First-principles data

HSE06 run on C (space group Fd-3m), S on C's site next to interstitial H, charge 0, spin 1/2, about Cs symmetry, nucleus: H with 1 S at 1.28 Å, part of the defect, 1.28 Å from the atom with the most spin finished: isotropic ¹H hyperfine coupling a = -7.26 MHz, axial ¹H hyperfine coupling b (A∥ = a + 2b) = 5.52 MHz, net spin on the atom (in its Voronoi cell) = 0.017 electrons, net s spin on the atom (in its PAW sphere) = -0.002 electrons